{"formula": "gas-phase DEA reaction TeCl(NCO) + e⁻ → Te(NCO) + Cl⁻", "xc": "B2GP-PLYP-D3(BJ)//ωB97X-D3(BJ)", "remark": "not checked against measurements", "0 K thermochemical threshold energy [eV]": -1.03}
{"formula": "e + CFBrI₂ → F + CBrI₂+ + 2e (dissociative ionization, gas phase)", "xc": "PBE0-D3(BJ)//ωB97X-D3(BJ)", "0 K thermochemical threshold energy [eV]": 11.73}
{"formula": "gas-phase dissociative electron attachment e⁻ + Si(OMe)3(OiPr) → Si(OMe)3⁻ + OiPr", "xc": "B2GP-PLYP-D3(BJ)//ωB97X-D3(BJ)", "remark": "not checked against measurements", "0 K thermochemical threshold energy [eV]": 4.12}
{"formula": "gas-phase dissociative ionization e⁻ + InCl3(NCMe) → InCl3 + MeCN⁺ + 2 e⁻", "case": "NCMe: acetonitrile", "xc": "B2GP-PLYP-D3(BJ)//ωB97X-D3(BJ)", "remark": "not checked against measurements", "0 K thermochemical threshold energy [eV]": 13.05}
{"formula": "gas-phase dissociative electron attachment e⁻ + BMe2(OAc) → BMe2⁻ + OAc", "xc": "ωB97M-V//ωB97X-D3(BJ)", "remark": "not checked against measurements", "0 K thermochemical threshold energy [eV]": 5.78}
{"formula": "the gas-phase dissociative electron attachment e⁻ + HfCp2Cl → HfCpCl⁻ + Cp", "xc": "ωB97M-V//ωB97X-D3(BJ)", "remark": "not checked against measurements", "0 K thermochemical threshold energy [eV]": 3.91}
{"formula": "gas-phase dissociative ionization e⁻ + Ni(CO)3(CNMe) → Ni(CO)3 + CNMe⁺ + 2 e⁻", "case": "CNMe: methyl isocyanide", "xc": "B2GP-PLYP-D3(BJ)//ωB97X-D3(BJ)", "remark": "not checked against measurements", "0 K thermochemical threshold energy [eV]": 13.14}
{"formula": "the gas-phase dissociative electron attachment e⁻ + AlMe2(NH3) → AlMe2⁻ + NH3", "xc": "CCSD(T)//ωB97X-D3(BJ)", "remark": "not checked against measurements", "0 K thermochemical threshold energy [eV]": -0.11}
{"formula": "gas-phase dissociative electron attachment e⁻ + BMe(AsH3) → B(AsH3)⁻ (as loosely held pieces) + CH3", "xc": "PBE0-D3(BJ)//ωB97X-D3(BJ)", "remark": "not checked against measurements; a ground state's spin is unsure", "0 K thermochemical threshold energy [eV]": 2.68}
{"formula": "the gas-phase dissociative ionization e⁻ + GeF4(SMe2) → GeF3(SMe2) + F⁺ + 2 e⁻", "xc": "r2SCAN-D4//ωB97X-D3(BJ)", "remark": "not checked against measurements", "0 K thermochemical threshold energy [eV]": 22.47}
{"formula": "gas-phase EI fragmentation pathway ScI₂ + e⁻ → ScI + I⁺ + 2e⁻", "xc": "ωB97M-V//ωB97X-D3(BJ)", "remark": "not checked against measurements; includes a large, rough spin-orbit shift; a ground state's spin is unsure", "0 K thermochemical threshold energy [eV]": 13.98}
{"formula": "dissociative electron capture by gaseous LuBr₃ to give LuBr₂⁻ and atomic bromine", "xc": "CCSD(T)//ωB97X-D3(BJ)", "remark": "not checked against measurements", "0 K thermochemical threshold energy [eV]": 2.59}